Computed values

Formula, Case, Functional, Remark, Zn 2p3/2 chemical shift referenced to the substrate's own Zn 2p3/2 line [eV]
"(0001) face of wurtzite-structure ZnO after hydroxylation, carrying 5.6 OH bridges per nm²", "surface Zn atom (bonded to 4 O; 1.3 Å below the adsorbate-free surface's top heavy atom) beside the adsorbed product of the step O-H* + Sn(OMe)4 → O-Sn(OMe)3* + MeOH, coverage 0.92 per nm²", HSE06 ΔSCF on r2SCAN+rVV10 geometries, "its lab check passed, but had no case like this; the slab has an unscreened polarization field; the slab's own field lowers the top's lines by roughly 0.2 eV against the substrate's; the product may have lower forms", 0.78